First-principles data

1. CuRh3 (I4/mmm, tetragonal): HISS bulk elastic modulus 254 GPa
2. SrCaNi2Ag2Si4 (C222, orthorhombic): HSE06 hybrid DFT bulk elastic modulus 95 GPa
3. CoNi5Mg2C2 (I4/mmm): DFT (PBEsol) bulk elastic modulus 194 GPa
4. Cu3Al3SeS5 (P31m): DFT (PBEsol) bulk elastic modulus 82 GPa
5. In2GaSb3 (P3m1, trigonal): DFT (PBEsol) bulk elastic modulus 45 GPa
6. BaZnAl3 (I4mm, tetragonal): HSE06 hybrid DFT bulk elastic modulus 53 GPa
7. Ra2LaSbO6 (R-3, rhombohedral): DFT (PBEsol) bulk elastic modulus 126 GPa
8. Al4CSO3 (Cmc21): MACE-MPA-0+D3(BJ) (machine-learned potential) bulk elastic modulus 124 GPa